DFT results

| crystal | space group | system | functional | remark | result |
|---|---|---|---|---|---|
| Ta4AuSiC2 | P-6m2 | (11-20) surface plane, t_film = 4.8 Å | r²SCAN | - | surface energy 2.50 J/m² |
| Sn3SbBi3 | P-1 | neutral native Bi interstitial, 28-atom simulation cell | GGA-PBEsol | - | density of states within about 0.4 eV of the Fermi level 0.530 states/eV per atom |
| TbNi2Ge2 | I4/mmm | (100) surface, 4.0 Å film | CHGNet 0.3.0 (machine-learned potential) | - | surface energy 0.90 J/m² |
| CuAu-type NbIr | - | Nb-site Ba, on 1 of 16 sublattice sites | r²SCAN | - | substitution energy 4.81 eV |
| Zr3NbCo8 | Cm | neutral Zr vacancy (next to 12 Co and 4 Zr), 36-atom simulation cell | GGA-PBEsol | doubtful: the average over energy may be far from the value at the Fermi level itself, and can even change the other way | density of states within about 0.4 eV of the Fermi level 1.334 states/eV per atom |
| ZnN2H4Te | P21 | neutral H vacancy (site 1 of 4), relative to the pure elements, supercell of 32 atoms | LDA | doubtful: it includes the strain energy of another functional's geometry | formation energy 1.86 eV |
| HfFe4Ge2 | P42/mnm | neutral Ge vacancy, relative to the pure elements, supercell of 28 atoms | r²SCAN+rVV10 | doubtful: it includes the strain energy of another functional's geometry | formation energy 2.28 eV |
| Mg3HfPd4 | P4/mmm | (110) surface, 11.5 Å film | WC | doubtful: it includes the strain energy of another functional's geometry | surface energy 1.43 J/m² |
| Zr2Mn3Ge4 | Fmmm | - | MACE-MPA-0 (machine-learned potential) | - | formation energy -0.39 eV per atom |
| TiNb2Co4Ge4 | Imm2 | - | r²SCAN | - | mean distance from Nb to its 6 nearest neighbours 2.717 Å |
| Mg4SnSiO8 | P3m1 | neutral Mg vacancy (site 2 of 2), 42-atom cell, from the pure elements | HSE06 | - | formation energy 11.11 eV |
| Al4Si2SeS | I-4 | - | MACE-MPA-0 (machine-learned potential) | - | formation energy -0.32 eV per atom |